Calculated properties

HSE06 on r2SCAN+rVV10 geometries predicts that an unsupported (011) nanosheet comprising 8 cationic layers of orthorhombic Pca21-HfO$_{2}$ (spontaneous polarization along c, positive termination gains 2 F⁻ and negative termination has 2 O swapped for F, both per 37 Å²) (remark: not checked against measurements; includes the effect of the field from its faces' net charge; it may have no barrier to the lower form; only metastable) has a slab excess energy over the bulk crystal and isolated HF and H$_{2}$O at 0 K, divided by the combined area of both faces of 0.757 J/m2 and a formation energy relative to bulk monoclinic P21/c and gas-phase HF and H$_{2}$O at 0 K of 291.7 meV per cation.

HSE06 on r2SCAN+rVV10 geometries gives a free-standing ZrO$_{2}$ slab (parent phase: tetragonal P42/nmc, orientation: (001), cation layers: 4) (Miller indices referred to a 3.6 × 3.6 × 5.2 Å cell, 2 H$_{2}$O adsorbed per 26 Å² surface cell on each side) (remark: not checked against measurements; the film left that phase as it relaxed, and what it became depends on the search) a surface excess energy per unit area relative to the parent crystal and gaseous H$_{2}$O at 0 K, averaged over both sides of -0.074 J/m2 and an E − E$_{ref}$ (ref.: bulk monoclinic P21/c with isolated H$_{2}$O at 0 K) of 65.3 meV per cation.

LDA on r2SCAN+rVV10 geometries predicts that a free-standing (010) slab of antipolar orthorhombic (Pbca) Hf$_{0.5}$Zr$_{0.5}$O$_{2}$ with 2 cation layers (Miller indices referred to a 10.0 × 5.2 × 5.1 Å cell, alternating Hf and Zr planes, clean surface) (remark: not checked against measurements; the film left that phase as it relaxed, and what it became depends on the search) has a slab energy in excess of the bulk crystal divided by the total area of both surfaces of 1.475 J/m2, an energy with respect to the bulk monoclinic (P21/c) phase of 1194.7 meV per cation and an abs(E$_{vac}$(top face) − E$_{vac}$(bottom face)) of 0.04 eV.